Computed values

## C3H6N4O (space group P21/c)
r2SCAN+rVV10 results
density-of-states mass of conduction electrons: 9.0 m_0
effective density of states at the conduction band edge at 300 K: 6.7e+20 cm⁻³
energy difference between the first and second conduction bands: 0.00 eV
mh*: 39 m_0
hole density-of-states effective mass: 22 m_0
Nv at 300 K: 2.7e+21 cm⁻³

## Pt2FeSc (space group P4/mmm)
r2SCAN results
PDOS(EF) of scandium 3d orbitals per eV per atom of Sc: 0.25
PDOS(EF) of iron 3d orbitals per eV per atom of Fe: 0.48
PDOS(EF) of platinum 5d orbitals per eV per atom of Pt: 0.18